PBE gives an arsenic dopant on a tellurium site (AsTe) (10-fold site) in triclinic K5Te3 (P-1, #2) (1/12 substitution) (remark: doubtful: the moment doesn't fit the electron count, so bands are partly filled on this k-mesh) a theoretical ε(lowest unoccupied) − ε(highest occupied) of 0.000 eV.